compound & symmetry & system & experimental value & method & remark & result \\
\hline
L10 FePt & P4/mmm & (110) surface, 9.5 Å film & - & DFT (PBE) & - & average DOS within approximately ±0.2 eV of the Fermi level 0.828 states/eV per atom; largest on-site spin moment 3.287 μ_B \\
MgSiO3 & C2/m, No. 12 & (100) surface, 20.8 Å film & - & DFT (PBE) & - & specific surface energy 0.92 J m-2 \\
Si3GeSn2 & Imm2, No. 44 & (100) surface, 6.2 Å film, hydrogen-capped & - & DFT (PBE) & - & EA 3.69 eV \\
Zr2AlRu3 & P-3m1, No. 164 & - & - & DFT (PBEsol) & - & B0 207 GPa \\
VFeSb & F-43m & (110) surface, 8.2 Å film & - & DFT-LDA & - & calculated band gap 0.00 eV \\
BaAl2Si2 & Pnma, No. 62 & (010) surface, 8.5 Å film & - & DFT (PBE) & - & EA 3.23 eV \\
PtTeS & - & free-standing 2D crystal & - & DFT (PBEsol) & - & ionisation energy 4.93 eV \\
V2S2SeTe & P3m1 & - & - & PBE+D3(BJ) & - & lattice parameter a 3.243 Å; unit-cell edge length c 12.26 Å \\
ordered Mg0.25Zn0.75O & Pm-3m, No. 221 & neutral Mg on the Zn site, 32-atom cell, from the pure elements & - & SevenNet-0 (machine-learned potential) & - & defect formation enthalpy ΔHf -2.77 eV \\
MnCo & P-6m2 & - & - & WC & doubtful: it includes the strain energy of another functional's geometry & enthalpy of formation -0.02 eV atom⁻¹ \\
ScInSi2O7 & C2 & - & - & DFT-LDA & - & hole conductivity effective mass (directional harmonic mean) 2.215 m_e \\
Ti6Ni7Ga16 & Fm-3m, No. 225 & neutral Ni interstitial, 29-atom cell, from the pure elements & - & optB88-vdW & doubtful: it includes the strain energy of another functional's geometry & defect formation enthalpy ΔHf -0.76 eV \\
AuPS4 & I-4, No. 82 & - & - & DFT (PBE) & - & calculated largest eigenvalue gap in the neighborhood of the Fermi level 1.133 eV; calculated HOMO-LUMO gap 0.000 eV \\
CdI2-type FeI2 & - & neutral I-site vacancy, 24-atom cell, I-rich & - & r2SCAN+rVV10 & doubtful: it includes the strain energy of another functional's geometry & defect formation enthalpy ΔHf 1.51 eV \\
ordered Si0.5Ge0.5 & Iba2, No. 45 & (100) surface, 6.8 Å film, hydrogen-capped & - & r2SCAN meta-GGA & doubtful: it includes the strain energy of another functional's geometry & surface energy referenced to the bulk and molecular H2 0.136 J m-2 \\
ZrWN2 & P-6m2, No. 187 & - & - & DFT (PBEsol) & - & lattice parameter a 3.641 Å; unit-cell edge length c 4.379 Å; theoretical density 10.01 g/cm3; mean NN distance 2.102 Å; shortest interatomic distance d_min 2.102 Å \\
ordered Cd0.5Zn0.5O & P4/mmm, No. 123 & (110) surface, 4.5 Å film & - & PW91 & - & specific surface energy 0.64 J m-2 \\
ZrSeF2 & P4/mmm, No. 123 & neutral Se interstitial, 32-atom cell, from the pure elements & - & DFT (PBEsol) & - & defect formation enthalpy ΔHf 0.07 eV \\
SnPt2S6 & C2/m, No. 12 & free-standing 2D crystal, 2 layers & - & HSE06@PBE & - & calculated band gap 2.10 eV \\
ordered In0.5Al0.5As & R3m, No. 160 & substitutional Ge on the In site, under -1.2% of biaxial strain in the (0001) plane ({111} on the underlying cubic axes), 1 in 7 & - & DFT (PBE) & - & calculated largest eigenvalue gap in the neighborhood of the Fermi level 0.249 eV; calculated HOMO-LUMO gap 0.000 eV \\
InN & - & (10-10) surface, 15.5 Å film & bulk InN (P63mc): band gap = 0.68 eV (300 K, direct) & DFT (PBEsol) & - & calculated band gap 0.21 eV \\
ordered W0.5Mo0.5Si2 & C2/m, No. 12 & (100) surface, 15.7 Å film & - & DFT (PBEsol) & - & specific surface energy 2.73 J m-2 \\
W & - & Nb substitutional, 1 in 32 & - & DFT (PBEsol) & - & average DOS within approximately ±0.4 eV of the Fermi level 0.451 states/eV per atom \\
ZrNiGe2 & Pmn21, No. 31 & - & - & rSCAN & doubtful: it includes the strain energy of another functional's geometry & enthalpy of formation -0.45 eV atom⁻¹ \\